compound & system & method & remark & result \\
\hline
Pca2_1 HfO2:Sr with 3.12% Sr on the cation sublattice and 1.56% compensating plus 3.12% uncompensated V_O on the O sublattice & 0 GPa, one Hf31SrO61 quasirandom supercell, spatially uniform +P to −P switching, cross-plane oxygen motion through Pbcm & HSE06 on r²SCAN+rVV10 geometries & - & computed band gap (at the transition state) 2.16 eV \\
HfO2:Se in the polar Pca21 orthorhombic phase, 1.56% anion-site substitution & homogeneous switching via polar/spacer layer exchange, stress-free Hf32O63Se cell & HSE06 on r²SCAN+rVV10 geometries & - & computed band gap (at the transition state) 5.00 eV \\
antipolar orthorhombic (Pbca) Hf0.5Zr0.5O2 with Al on 3.12% of the cation sites, Sc on 3.12% of the cation sites and compensating vacancies on 1.56% of the O sites & stress-free, one quasi-random Hf15Zr15AlScO63 cell & r²SCAN+rVV10 & not checked against measurements & computed band gap (counting any defect levels) 4.24 eV \\
AlN with dual cation substitution by Mg (16.7%) and Si (16.7%) in the layered-hexagonal (h-BN-type) phase, layers held planar & on a wurtzite-phase (0001) template at -3% epitaxial strain, single quasirandom Al32Mg8Si8N48 supercell & HSE06 on r²SCAN+rVV10 geometries & this method missed its lab check & computed band gap (counting any defect levels) 4.02 eV \\